DFT results

formula	theory	remark	result
CH$_{3}$N_ad → CH$_{2}$N_ad + H_ad on TiSi$_{2}$(021) (C49 phase, Si termination, axes b > c > a)	harmonic transition-state theory on RPBE//rev-vdW-DF2	-	log10 of the forward rate constant in s⁻¹ (200 °C) 2.8; log10 of the forward rate constant in s⁻¹ (300 °C) 4.5; log10 of the forward rate constant in s⁻¹ (400 °C) 5.7; log10 of the backward rate constant in s⁻¹ (300 °C, per site at unit coverages) 7.3
reaction Ti(N(CH3)2)3(NH2)(Cp)* + H* → Ti(N(CH3)2)2(NH2)(Cp)* + HN(CH3)2* on N/Ti-terminated TiN(100)	harmonic transition-state theory on optB88-vdW//rev-vdW-DF2	the same calculation in rev-vdW-DF2 missed its lab check on barriers; the saddle is only one stage's, and another may be higher; DFT didn't follow the whole path	log10 of the forward rate constant in s⁻¹ (200 °C, per site at unit coverages) 2.4; log10 of the forward rate constant in s⁻¹ (300 °C, per site at unit coverages) 4.3; log10 of the forward rate constant in s⁻¹ (400 °C, per site at unit coverages) 5.6; log10 of the backward rate constant in s⁻¹ (300 °C, per site at unit coverages) -11.2
the reaction cyclo[CH2CH2CH2CH2CH2]* → cyclo[CH2CH2CH2CH2CH]* + H* on Mo(321)	harmonic transition-state theory on RPBE//rev-vdW-DF2	the reactant is unbound in this method, so this means little	log10 of the forward rate constant in s⁻¹ (200 °C) 8.2; log10 of the forward rate constant in s⁻¹ (300 °C) 8.9; log10 of the forward rate constant in s⁻¹ (400 °C) 9.5
cyclo[CCH$_{2}$CH$_{2}$CHCH(O)CH$_{2}$CH$_{2}$CH]* + * → cyclo[CCCH$_{2}$CH$_{2}$CH(O)CHCH$_{2}$CH$_{2}$]* + H* over Ir(211)	harmonic transition-state theory on optB88-vdW//rev-vdW-DF2	the same calculation in rev-vdW-DF2 missed its lab check on barriers	log10 of the forward rate constant in s⁻¹ (200 °C) 10.0; log10 of the forward rate constant in s⁻¹ (300 °C) 10.6; log10 of the forward rate constant in s⁻¹ (400 °C) 10.9; log10 of the backward rate constant in s⁻¹ (300 °C, per site at unit coverages) 5.5